First-principles data

[RPBE ΔSCF on r2SCAN+rVV10 geometries] distorted, bare (100) slab of cubic TaN, surface Ta atom (bonded to 5 N, and to Cl of the adsorbate; 0.6 Å below the adsorbate-free surface's top heavy atom; one of 3 alike) beside intact adsorbed SiHCl3, surface coverage 0.65 nm⁻² (remark: its lab check passed, but had no case like this; the thin slab distorts; the surface is metastable, as it has a lower form; partly dissociated, with a bond stretched by over 18%; the slab is probably too thin, so it may be 0.4 eV off; its calibration, in a metal, may not carry over; at best metastable, as a reacted form is lower): core-level Ta 4f7/2 binding energy (from the Fermi level, calibrated to one measured line) = 23.85 eV
[r2SCAN ΔSCF on r2SCAN+rVV10 geometries] clean Ta(110), surface Ta atom (bonded to H and 10 Ta, and to C of the adsorbate; level with the adsorbate-free surface's top heavy atom; one of 2 alike) beside the adsorbed product of the step GaMe3 → GaMe2* + Me*, surface coverage 0.81 nm⁻² (remark: its lab check passed, but had no case like this; the product may have lower forms): core-level Ta 4f7/2 binding energy (from the Fermi level, calibrated to one measured line) = 21.90 eV, core-level Ta 4f7/2 binding-energy shift (relative to the substrate's own line) = 0.33 eV, initial-state part of the Ta 4f7/2 shift (relative to the substrate's own line) = 0.44 eV, final-state (screening) part of the Ta 4f7/2 shift (relative to the substrate's own line) = -0.11 eV